Calculated properties

[HISS] Cl_i in a-In-Zn-O (In:Zn = 5:1), three-coordinate chloride site when q = -1, r(In–Cl) = 2.56, 2.76 and 2.94 Å, E_C − E_F = 0, ½Cl2 reference state (remark: a learned potential made the glass; not checked against measurements; one site in one model): energy required to form the defect in charge state -1 = -1.10 eV